DFT results

When SnWO5 (Pm) (+1.2% uniaxial strain parallel to [100]) is calculated with PBE, the energy difference ΔE with respect to the unstrained lattice is 0.694 meV/atom and the longitudinal stress in uniaxial tension (+) or compression (−) is 1.382 GPa.

When a sheet of Bi2Te3 (+1.5% biaxial strain in its plane) is calculated with PBE, the energy difference ΔE with respect to the unstrained lattice is 2.594 meV/atom and the average in-plane stress (tensile positive) is 0.936 N/m.

We ran PET-MAD-S 1.6 (machine-learned potential) on Sr2TiSnO6 (I4/m) (+1.5% uniaxial strain along [001]) and found that its energy difference ΔE with respect to the unstrained lattice is 2.102 meV/atom and its longitudinal stress in uniaxial tension (+) or compression (−) is 3.536 GPa.

We ran PET-OMAD-S (machine-learned potential) on Zr4WC5 (R-3m) (ε_biax = +2% in the (0001) plane) and found that its energy difference ΔE with respect to the unstrained lattice is 13.57 meV/atom and its average of the two in-plane principal stresses (tension taken as positive) is 8.819 GPa.